Simulation summary

r²SCAN+rVV10 predicts that RbBr·H2O in No. 51 has a nearest neighbours (O–H) of 0.98 Å, a nearest neighbours (H–Br) of 2.35 Å and a nearest neighbours (Rb–O) of 2.89 Å.

r²SCAN predicts that gadolinium cuprate in No. 64 has a mean spins with what they induce (Gd) of 6.99 μB and a mean spins with what they induce (Cu) of 0.62 μB.